First-principles data

[WC] Ag2AlGaS4 (space group #82): electron effective mass = 0.18 m_e
[DFT (PBEsol)] B2N7Sc5 (space group #160): electron effective mass = 1.98 m_e
[GLLB-SC] GeHf2O8Si (space group #35): electron effective mass = 0.61 m_e
[DFT (PBE)] Al4As3P (space group #156): electron effective mass = 0.34 m_e
[DFT (PBEsol)] BaSb2O6 (barium antimonate) (space group #162): electron effective mass = 0.42 m_e
[DFT-LDA] Al3As2Ga3P4 (space group #25): electron effective mass = 0.33 m_e
[DFT (PBE)] S7SeSn4 (space group #160): electron effective mass = 0.43 m_e
[LAK] HfO6Sr2Ti (space group #25): electron effective mass = 1.41 m_e
[RPBE] InGaN2 (space group Cm), +3% uniaxial strain along [100] (remark: doubtful: the gap is so narrow that the bands may be inverted): electron effective mass = 0.05 m_e
[mBJ] tetragonal PTO, (110)-plane biaxial strain: -0.8% (remark: doubtful): electron effective mass = 1.06 m_e
[DFT-LDA] MgPb3Cd2O6 (space group P4mm), at 3 GPa (remark: doubtful): electron effective mass = 2.62 m_e
[PBEsol+U] TiSiO4 (titanium orthosilicate) (space group #65): electron effective mass = 0.84 m_e
[DFT (PBE)] Cl2Li5PS4 (space group #38): electron effective mass = 1.24 m_e
[DFT (PBEsol)] Hg3Mg2O5 (space group #44) (remark: doubtful: the gap is so narrow that the bands may be inverted): electron effective mass = 0.28 m_e
[DFT-LDA] GeN8Si3Zn4 (space group #81), +1.6% (110) biaxial strain, out-of-plane dimension fixed: electron effective mass = 0.29 m_e
[r2SCAN meta-GGA] Pb4Nb2O9 (space group P-3m1), at 4 GPa: electron effective mass = 0.68 m_e
[rev-vdW-DF2] BiBr (bismuth monobromide) (space group #12), fixed BiI cell: electron effective mass = 0.19 m_e
[DFT (PBEsol)] Cd4STe3 (space group #25): electron effective mass = 0.06 m_e
[revPBE] LaYAl2O6 (space group P-3m1): electron effective mass = 0.41 m_e
[PBE+D3] AlGa3O6 (space group R3), -0.8% biaxial strain in the (10-10) plane: electron effective mass = 0.28 m_e
[DFT (PBEsol)] Ga2AlN3 (space group Immm), +0.5% uniaxial strain along [001]: electron effective mass = 0.29 m_e
[DFT (PBEsol)] Pb3Sc2O5F2 (space group I4/mmm) (remark: doubtful): electron effective mass = 0.43 m_e
[AM05] Li2O6SbTa (space group #148): electron effective mass = 0.64 m_e
[DFT (PBEsol)] Mg6O7Zn (space group #166), -2.25% (10-10) biaxial strain, out-of-plane dimension fixed: electron effective mass = 0.46 m_e